| crystal | system | functional | r_min(Pd–S), charge state q = 0 [Å] | off-center displacement of Pd (charge state 0) [Å] | r_min(Pd–S), charge state q = -1 [Å] | off-center displacement of Pd (charge state -1) [Å] |
|---|---|---|---|---|---|---|
| zinc-blende CdS | palladium atom occupying a cadmium lattice site (PdCd) | DFT-r2SCAN | 2.42 | 0.16 | 2.41 | 0.01 |